Simulation summary

Task: estimate the r²SCAN result for ZnNi<sub>2</sub>O<sub>3</sub> (space group No. 164).
Answer: highest magnetic moment on any atom 1.60 Bohr magnetons, μ<sub>0M</sub> 0.00 T and min(E<sub>non</sub>-FM) − E<sub>FM</sub> -90 meV per magnetic atom

Q: What does r²SCAN give for Li<sub>2</sub>Ti<sub>3</sub>N<sub>4</sub> (space group No. 166)?
A: The theoretical density is 4.35 g cm⁻³, the decomposition energy (negative if stable) is 31 meV per atom, the energy of cohesion is 5.58 eV/atom and the DOS at E<sub>F</sub> is 0.29 per eV per atom.

Task: estimate the r²SCAN result for HfTiO<sub>4</sub> (space group No. 14).
Answer: net magnetization 0.00 μB per atom

Task: estimate the r2SCAN+rVV10 result for the Bi<sub>4</sub>PtTe<sub>3</sub>(10-17) surface (space group No. 160).
Answer: surface energy σ 0.33 J m⁻²

Task: estimate the r²SCAN result for LiInSi<sub>2</sub>N<sub>4</sub> (space group No. 82).
Answer: G-modulus 103 GPa and Young's modulus of elasticity 259 GPa

Task: estimate the TASK result for Mg2Cd2InAsSe4 (space group R3m).
Answer: excess of the minimum direct energy gap over E<sub>g</sub> (DFT, TASK functional) 0.00 eV

Task: estimate the r2SCAN+U result for KGaV2O7 (space group P21/c).
Answer: theoretical density 3.26 g cm⁻³ and decomposition energy (negative if stable) 5 meV per atom

Task: estimate the r2SCAN+rVV10 result for DySi3O (space group #164).
Answer: theoretical density 4.80 g cm⁻³ and decomposition energy (negative if stable) 8 meV per atom

Task: estimate the r2SCAN+rVV10 result for the Pt<sub>3</sub>Zn<sub>2</sub>Ga(2 0 3) surface (space group No. 123).
Answer: work function Φ 4.66 eV

Q: What does derived from HSE06 and from r2SCAN's bands fitted to HSE06's (with spin-orbit coupling) give for SnGeO<sub>4</sub> (space group No. 13) (temperature: 300, bands: hse06, carriers: electrons, doping: 19)?
A: The calculated fundamental gap including spin–orbit effects is 3.53 eV.

Q: What does GGA-PBEsol give for MoTc6Ni (space group P-6m2)?
A: The ΔH<sub>f</sub> is 0.04 eV/atom.

Task: estimate the r2SCAN+rVV10 result for Rb<sub>3</sub>TlRe<sub>4</sub>Se<sub>10</sub> (space group No. 146).
Answer: average volume per atom 29.5 Å^3/atom

Task: estimate the r2SCAN+rVV10 result for ScIr2Ga (space group Fm-3m).
Answer: theoretical density 13.95 g cm⁻³, decomposition energy (negative if stable) -23 meV per atom, energy of cohesion 6.48 eV/atom and DOS at E<sub>F</sub> 0.08 per eV per atom

Task: estimate the r2SCAN with the coupling to phonons result for antifluorite Be<sub>2</sub>B (spin-orbit: if heavy).
Answer: Sommerfeld constant from r2SCAN with any spin-orbit coupling correction included 2.66 mJ/(mol K²)

Task: estimate the r²SCAN result for SiAsTe3 (space group R3m).
Answer: average volume per atom 28.0 Å^3/atom

Task: estimate the HSE result for ZnPt<sub>2</sub>O<sub>5</sub> (space group No. 12).
Answer: average volume per atom 13.0 Å^3/atom